{"compound": "Lu₂TaNbO₈", "space_group": "P2", "method": "TPSS", "theoretical direct band gap [eV]": 3.744}
{"compound": "Cr2PbGeI2", "system": "sheet, +1% biaxial strain in its plane", "method": "DFT-PBE", "⟨d_NN⟩ [Å]": 2.798, "distance between the outermost atomic planes [Å]": 7.798, "min. I–1NN distance [Å]": 2.820, "maximum first-shell bond length around iodine [Å]": 2.878}
{"compound": "HfSiTe", "system": "nanosheet, +2% biaxial strain in its plane", "method": "DFT-r2SCAN", "electron work function [eV]": 4.83}
{"compound": "TaNbCN", "space_group": "P3m1", "system": "on the lattice of TaMoCN", "method": "WC", "electronic density of states near the Fermi level (within about 0.4 eV) [states/eV per atom]": 0.471}
{"compound": "KH₂N", "space_group": "I4̄", "system": "at 2 GPa", "method": "DFT-PBEsol", "effective mass of electrons [m₀]": 0.53}
{"compound": "RbScOSe", "space_group": "Pmm2", "method": "DFT-PBEsol", "lowest ω_opt(Γ) (< 0 if imaginary) [cm⁻¹]": 64.74}
{"compound": "AgCo", "space_group": "P3m1", "method": "vdW-DF-cx", "total magnetic moment per atom [Bohr magnetons per atom]": 0.82}
{"compound": "TiPtTe₄", "space_group": "P2/m", "method": "DFT (LDA)", "electronic density of states near the Fermi level (within about 0.2 eV) [states/eV per atom]": 0.628, "maximum local spin moment [μB]": 0.000}
{"compound": "InAlSb₂", "space_group": "P4̄m2", "system": "-1.5% biaxial strain in the (001) plane", "method": "DFT-PBEsol", "lowest ω_opt(Γ) (< 0 if imaginary) [cm⁻¹]": 45.06}
{"compound": "Sc₂InGaO₆", "space_group": "R3", "method": "DFT-r2SCAN", "static dielectric constant ε_0": 16.4}
{"compound": "γ-TiAl", "space_group": "P4/mmm", "method": "EAM (force field)", "average volume per atom [Å³/atom]": 16.7}
{"compound": "PbIn", "space_group": "R-3m", "method": "DFT-PBE", "electronic density of states near the Fermi level (within about 0.2 eV) [states/eV per atom]": 0.468, "average v_F [10⁵ m/s]": 11.43, "free-carrier plasma energy averaged over all directions [eV]": 7.867, "unscreened plasma energy in the basal plane [eV]": 7.864, "Drude plasma energy ħω_p along the c axis [eV]": 7.874, "direction-averaged ρλ [10⁻¹⁶ Ω m²]": 9.893}